Calculated properties

- La2MgO2Se2 [P-4m2, #115]: HSE06 hybrid DFT mean atomic volume 22 Å^3/atom
- Ba3Sn5 [Cmcm]: GGA-PBEsol B0 34 GPa
- Cu6MoO8 (111) surface [Pm-3, #200]: the study of adsorption in HSE06+D4 (starting from r2SCAN's structures) OH adsorption energy (HSE06+D4) 0.20 eV
- Y6Co2In [Immm], neutral In vacancy: r2SCAN meta-GGA net moment change per monovacancy (ΔM_vac) 1.55 Bohr magnetons